Calculated properties

Crystal & Case & Theory & Remark & Result \\
\hline
gas-phase dissociative ionization e⁻ + Sb(SiMe3)2 → Sb(SiMe3) + SiMe3⁺ + 2 e⁻ & - & PBE0-D3(BJ)//ωB97X-D3(BJ) & not checked against measurements & thermochemical threshold energy at 0 K 8.75 eV \\
β-Si3N4(0001) with 6.0 NH2 and 6.0 NH per nm² & C atom (in C7H9Ru; bonded to 3 C and Ru) of the adsorbed product of the step N-H* + Ru(EtCp)2 → N-Ru(EtCp)* + EtCpH, coverage 0.67 per nm² & r2SCAN+rVV10 & the product may have lower forms & shortest bond length C-C 1.43 Å; longest bond length C-C 1.50 Å; bond length C-Ru 2.10 Å; height above the adsorbate-free surface's top heavy atom 3.1 Å \\
clean Ru(0001) surface & band of the up-and-down vibration of H bonded to three Ru (one mode per cell) at the reacting site after the step NH3 → NH2* + H* (NH3 dissociates at a bond to H), 1.0 nm² cell & r2SCAN+rVV10 & such values missed their lab check in r2SCAN+rVV10; the product may have lower forms & harmonic wavenumber 1124 cm-1; harmonic wavenumber with D in place of H 797 cm-1 \\
amorphous multicomponent oxide with In, Ga and Zn cations in a mole ratio of 1:1:2 & Zn atom (bonded to 4 O; 3.59 Å from the defect) at an O vacancy holding one H (charge +1; as H on metal; the missing O was bonded to 1 In and 3 Zn; nearest metals Zn at 1.8 Å, In at 2.1 Å, Zn at 2.3 Å, Zn at 2.5 Å and Zn at 3.6 Å) & HSE06 on r2SCAN geometries & such values missed their lab check; a learned potential made the glass & quadrupole coupling C_Q of ⁶⁷Zn -17.3 MHz \\
m-ZrO$_{2}$ & Si$_\text{Zr}$-C$_\text{O}$ associate, charge +4, at a 3-fold site of O, C1 symmetry, local vibrational mode: the 3rd highest of 3 & r2SCAN meta-GGA & its lab check passed, but had no case like this & harmonic wavenumber 867 cm-1; harmonic wavenumber (¹³C in place of ¹²C at the defect's C) 862 cm-1; harmonic wavenumber (³⁰Si in place of ²⁸Si at the defect's Si) 862 cm-1 \\
amorphous indium-gallium oxide (3:1 In:Ga) & O atom (bonded to 4 In; 2.58 Å from the defect) at interstitial H (charge +1; as a hydroxyl; nearest metals Ga at 2.4 Å, In at 2.5 Å, Ga at 2.5 Å, In at 2.5 Å and In at 2.6 Å) & HSE06 on r2SCAN geometries & such values missed their lab check; a learned potential made the glass; the structure isn't a minimum in HSE06 & quadrupole coupling C_Q of ¹⁷O -2.74 MHz \\
amorphous multicomponent oxide with In, Ga and Zn cations in a mole ratio of 5:1:6 & O atom (neighbours Ga at 1.86 Å (which has 3 O), Zn at 1.88 Å (3 O), Zn at 2.01 Å (4 O), In at 2.60 Å (6 O); 2.75 Å from the defect) at an O vacancy (charge +1; the missing O was bonded to 1 In, 1 Ga and 1 Zn; nearest metals Zn at 1.7 Å, Ga at 1.9 Å, In at 2.7 Å, Zn at 3.3 Å and Zn at 3.3 Å) & HSE06 on r2SCAN geometries & a learned potential made the glass; it may ionize in a larger cell; this form is never the stable one in HSE06 & net s spin on the atom (in its PAW sphere) 0.005 electrons; net p spin on the atom (in its PAW sphere) 0.048 electrons \\
amorphous SiO$_{2}$ film surface with an areal OH density of 4.1/nm² & MoF6 adsorbed on a full inhibitor layer of trimethoxy(propyl)silane (bound by Si(nPr)(OMe)3 + H* → SiC5H13O2* + CH4O; 2.8 per nm²), less one molecule per cell,, 1.45 nm² cell & rev-vdW-DF2//r2SCAN+rVV10 & not checked against measurements; one patch of a glass that a learned potential made; the slab has a lower form & molecular adsorption energy (negative if bound) -0.44 eV \\
InGaZnO$_{4}$ quenched into the amorphous state at 270 K ps⁻¹ & O atom (bonded to 1 In, 1 Ga and 1 Zn; 2.88 Å from the defect) at interstitial H (charge -1; as H on metal; nearest metals Ga at 1.6 Å, Ga at 2.0 Å, In at 2.6 Å, Zn at 3.5 Å and Zn at 3.5 Å) & HSE06 on r2SCAN geometries & such values missed their lab check; a learned potential made the glass; usually not the lowest form at this charge & quadrupole coupling C_Q of ¹⁷O -6.13 MHz \\
gaseous NO3 & name: the neutral radical of the nitrato ligand & ωB97X-D3(BJ) & - & zero-point energy 0.325 eV \\
intermediate in the aqueous cleavage of the Si-O bond of SiH-O at a corner of the cage Si4O6, whose other corners bear H (a cluster model of hydrogen silsesquioxane) by F⁻ & 3 further explicit waters, etchant at 1 mol/L, associative path; at this point: adduct & ωB97M-V/SMD//B3LYP-D4 & - & Si-O Wiberg bond order (bond to the leaving group) 0.46; intrinsic atomic orbital charge on the central Si 1.64 e; intrinsic atomic orbital charge on the leaving O -1.02 e; Si-F Wiberg bond order (new bond) 0.50 \\
Si-H cleavage by OH⁻(aq) in SiHF$_{2}$-H & 3 further explicit waters, etchant at 1 mol/L, associative path & DLPNO-CCSD(T)/CBS//B3LYP-D4 plus ωB97M-V/SMD solvation & this method missed its lab check; no saddle was found, so a constrained structure stands in for it & Gibbs energy of the first transition state relative to the separated reactants (Si-O forms and H transfer, 25 °C) 33.6 kJ/mol; Gibbs energy of the third transition state relative to the separated reactants (Si-O forms and H transfer, 25 °C) 20.6 kJ/mol \\
bare Si(100) p(2x2) slab with tilted dimers & one impact of a neutral 25 eV Ar atom, incident along the normal, on a line that passes 1.31 Å from Si 0.7 Å below the top and 0.90 Å from Si 1.4 Å below the top, slab at 0 K & r2SCAN molecular dynamics & one trajectory, not a mean & greatest depth of the Ar (below the host's highest atom, negative above it) 1.31 Å; closest approach of the projectile to any Si atom 1.71 Å; greatest recoil energy of any of the slab's Si atoms 8.99 eV \\
rhombohedral InGaZnO$_{4}$ (R3m) with Si substituting for 25% of the Ga (3.1×10²¹ dopants per cm³) & crystal with Ga and Zn in separate layers, periodic array of neutral dopants, at the undoped r2SCAN lattice, no spin-orbit coupling & TASK on r2SCAN geometries & the same calculation in HSE06 missed its lab check; the Fermi level is uncertain & Fermi level above the valence band edge 4.410 eV; rise of the absorption edge 1.748 eV \\
elementary step CH$_{3}$I* → CH$_{3}$* + I* on the Al-terminated (110) surface of γ-TiAl & - & harmonic transition-state theory on r2SCAN+rVV10//rev-vdW-DF2 & the same calculation in rev-vdW-DF2 missed its lab check on barriers; the slab's lower magnetic state isn't used & log10 of the forward rate constant in s⁻¹ (200 °C) 5.3; log10 of the forward rate constant in s⁻¹ (300 °C) 6.5; log10 of the forward rate constant in s⁻¹ (400 °C) 7.4; log10 of the backward rate constant in s⁻¹ (300 °C, per site at unit coverages) -3.9; log10 of the reaction probability per collision from the gas (300 °C) -4.8 \\
N$_2$H$_4$* dissociation to 2 NH$_2$* on Mo(110) pre-covered with 8.9 Cl atoms/nm² & in-plane cell area 1.12 nm² & optB88-vdW//rev-vdW-DF2 & the same calculation in rev-vdW-DF2 missed its lab check on clean surfaces' barriers; the layer rearranges into a higher form than its reference, and a lower one may exist; any barrier to entering the layer is left out & energy of the transition state relative to the gas-phase reactant 0.23 eV \\
free-standing brookite TiO$_{2}$(111) slab with 4 cation layers & indexed on a 9.2 × 5.4 × 5.1 Å cell, bare & one-shot HSE06 on r2SCAN+rVV10 orbitals and geometries & not checked against measurements & surface energy (mean of both faces) 0.87 J/m² \\
wz-AlN:Zn,Ti with 8.33% Zn and 8.33% Ti as percentages of all cation sites & (0001) film at 0% biaxial strain, one quasi-random Al40Zn4Ti4N48 cell & DFT-LDA & not checked against measurements & lattice constant a 3.119 Å; lattice constant c 4.951 Å \\
ion-pair channel e⁻ + La(CF$_{3}$)$_{2}$(g) → La(CF$_{3}$)⁺(g, rearranged) + CF$_{3}$⁻(g) + e⁻ & - & PBE0-D3(BJ)//ωB97X-D3(BJ) & not checked against measurements; the neutral has a lower form & thermochemical threshold energy at 0 K 5.30 eV \\
single aluminum atom adsorbed on the Lu-terminated (100) facet of Al$_{2}$Lu in the C15 phase & ideal cut, lowest-energy termination & r2SCAN + transition-state theory with r2SCAN vibrations & this method missed its lab check on pure metals' adatoms; uses lower magnetic states in which it wasn't relaxed; this ideal face wouldn't be stable in equilibrium & log10 of the defect's own diffusion coefficient in cm²/s at 300 °C (along the slower of two perpendicular surface axes) -10.6 \\
F loss from adsorbed Mo(NH)F$_{4}$ to give Mo(NH)F$_{3}$* and F* on β-Mo$_{2}$N(001) with Mo/N termination & - & rev-vdW-DF2 & - & Mo-F distance in the transition state (breaking bond) 3.33 Å; magnitude of the transition state's imaginary frequency (rigid slab) 62 cm-1; net Bader charge on the adsorbate in the transition state -1.72 e; zero-point correction to the forward barrier -0.04 eV \\
Mn + Lu system (two neutral atoms in free space) & lowest electronic state found, relative to the separate atoms & scalar-relativistic MP2 & not checked against measurements & interaction energy (1.1 Å apart) 66.08 eV; interaction energy (2 Å apart) 0.313 eV; interaction energy (2.2 Å apart) 1.566 eV \\
AlH(CH3)2* + RuCl4* → AlH(CH3)2Cl* + RuCl3* on RuAl(100) (Al termination) & - & harmonic transition-state theory on optB88-vdW//rev-vdW-DF2 & the same calculation in rev-vdW-DF2 missed its lab check on barriers & log10 of the forward rate constant in s⁻¹ (200 °C, per site at unit coverages) 7.7; log10 of the forward rate constant in s⁻¹ (300 °C, per site at unit coverages) 8.5; log10 of the forward rate constant in s⁻¹ (400 °C, per site at unit coverages) 9.2 \\
amorphous indium-gallium oxide (1:1 In:Ga) & O atom (bonded to 2 In and 1 Ga at 1.84 to 2.19 Å), defect-free, quenched sample 3 & r2SCAN with semicore states & such values missed their lab check; a learned potential made the glass; the sign means little, as η is near 1 & quadrupole coupling C_Q of ¹⁷O 5.11 MHz \\